Computed values

We ran PET-OMat-S (machine-learned potential) on BaGa (R-3m, #166) (uniaxial strain ∥ [11-20]: +3%) and found that its energy difference ΔE with respect to the unstrained lattice is 4.238 meV/atom and its axial stress under uniaxial loading (tensile positive) is 1.057 GPa.
When Ga2Al3Sb5 (I-4m2, #119) is calculated with HSE, the atomic volume is 29.2 Å³ per atom.
We ran HSE on In5Ga2Sb3As4 (R3m, #160) (uniaxial strain ∥ [0001]: -2.4%) and found that its energy difference ΔE with respect to the unstrained lattice is 4.786 meV/atom and its axial stress under uniaxial loading (tensile positive) is -2.162 GPa.
When CdGaSbSe (R3m, #160) is calculated with RPA@r²SCAN, the formation energy from the elements is -0.47 eV/atom.
When HfVSe2Te2 (P2/m) is calculated with LAK (remark: doubtful: it includes the strain energy of another functional's geometry), the formation energy from the elements is -0.84 eV/atom.
When Ca5NbO6 (C2/m) is calculated with HSE, the atomic volume is 13.1 Å³ per atom.
We ran PET-MAD-S 1.6 (machine-learned potential) on WTi3CN (Amm2, #38) and found that its lowest zone-center optical phonon frequency (negative if imaginary) is 88.91 cm-1.
When Be4Si3CN8 (C2) (-2.4% uniaxial strain along [001]) is calculated with PET-OMAD-S (machine-learned potential), the atomic volume is 8.0 Å³ per atom.